C2H3ClOS (Pnma) was studied in r2SCAN+rVV10, where its hole effective mass along [010] equals 1.8 mₑ and its effective hole mass parallel to a equals 2.4 mₑ.
AuAg2Cu (P4mm) was studied in r2SCAN, where its real part ε_1 of the complex permittivity for 633 nm light equals -13 and its ε_2 at 633 nm equals 2.7.
Within r2SCAN, Ga5Mg (P-62m) is found to have a N(E_F) of 0.37 per eV per atom.
C10H11ClN2O2S (P-1) was studied in r2SCAN+rVV10, where its E(VB) − E(VB−1) equals 0.15 eV.
SrScCu2 (P4/mmm) was studied in r2SCAN, where its Drude plasma energy ħΩ_p equals 4.43 eV, its v_F,rms equals 4.13 ×10⁵ m/s, its figure of merit ρ_0λ equals 10.9 ×10⁻¹⁶ Ω m², its min. plasma freq. equals 3.76 eV, its maximum plasma energy ħω_p equals 4.73 eV and its product of resistivity and electron mean free path along the most favourable axis equals 9.64 ×10⁻¹⁶ Ω m².
Within r2SCAN+rVV10, AgCs2I3 (Pnma) is found to have an average Bader volume of Cs of 39.7 Å3, an average Bader volume of Ag of 25.2 Å3 and an average Bader volume of I of 53.4 Å3.
Within r2SCAN+rVV10, Sn2CaK2S4 (C2/m) is found to have a minimum Sn–S interatomic distance of 2.47 Å, a minimum Ca–S interatomic distance of 2.82 Å and a minimum K–S interatomic distance of 3.13 Å.
Within r2SCAN, Ru5TaZr2B2 (P4/mbm) is found to have a Zr-site V_zz of 4.75 ×10²¹ V/m², a Zr-site field-gradient asymmetry parameter of 0.50, a magnitude of the Zr quadrupole coupling constant of 20.2 MHz, a Zr NQR frequency ν_NQR (highest line) of 5.80 MHz, a Ta-site V_zz of -2.79 ×10²¹ V/m² and a Ta-site field-gradient asymmetry parameter of 0.00.
Y5Ir4Cu (P4/mmm) was studied in r2SCAN, where its unscreened Drude ħω_p equals 3.76 eV, its position of the lowest plasmon resonance equals 11.20 eV, its LSPR quality factor −ε′/ε″ (λ = 633 nm) equals 0.98, its opaque-surface solar absorptance α_sol equals 37 %, its visible light transmission (VLT) through a 10 nm film equals 47 % and its width of the energy range where the principal components of Re ε differ in sign equals 0.00 eV.
Within r2SCAN, GaPt5P (P4/mmm) is found to have an interband ε_2 at 0.5 eV of 11, an interband ε_2 at 0.75 eV of 17, an interband ε_2 at 1 eV of 20, an interband ε_2 at 1.25 eV of 36, an interband ε_2 at 1.5 eV of 48 and an interband ε_2 at 2 eV of 34.
Ti2SeS3 (R-3m) was studied in r2SCAN+rVV10, where its Se-site V_zz equals -2.68 ×10²¹ V/m², its Se-site field-gradient asymmetry parameter equals 0.00, its S-site V_zz equals -1.76 ×10²¹ V/m², its S-site field-gradient asymmetry parameter equals 0.21, its magnitude of the S quadrupole coupling constant equals 2.95 MHz and its S NQR frequency ν_NQR (highest line) equals 1.49 MHz.
Si2C3H6Cl4 (P-1) was studied in r2SCAN+rVV10, where its minimum C–H interatomic distance equals 1.09 Å, its minimum Si–C interatomic distance equals 1.84 Å and its minimum Si–Cl interatomic distance equals 2.05 Å.
Within r2SCAN, Cu2Rh3Sr (P6/mmm) is found to have a Sr-site V_zz of 1.84 ×10²¹ V/m², a Sr-site field-gradient asymmetry parameter of 0.00, a magnitude of the Sr quadrupole coupling constant of 13.6 MHz, a Sr NQR frequency ν_NQR (highest line) of 2.26 MHz, a Rh-site V_zz of 1.96 ×10²¹ V/m² and a Rh-site field-gradient asymmetry parameter of 0.84.
Within r2SCAN, In2Pt2Rh4B (I4/mmm) is found to have a Rh 4d contribution to N(E_F) in states per eV per Rh atom of 1.25, a Pt 5d contribution to N(E_F) in states per eV per Pt atom of 0.71, an In 5s contribution to N(E_F) in states per eV per In atom of 0.12, an In 5p contribution to N(E_F) in states per eV per In atom of 0.089 and a B 2p contribution to N(E_F) in states per eV per B atom of 0.12.
Bi3Sc6As2Te (C2/m) was studied in r2SCAN, where its real part ε_1 of the complex permittivity for 633 nm light equals 9.8 and its ε_2 at 633 nm equals 12.
CsCl-type InLa was studied in r2SCAN, where its absorption cross section per unit volume of a small sphere in water from 400 to 700 nm equals 19 μm²/μm³ and its absorption cross section per unit volume of a small sphere in water from 700 to 1350 nm equals 3.9 μm²/μm³.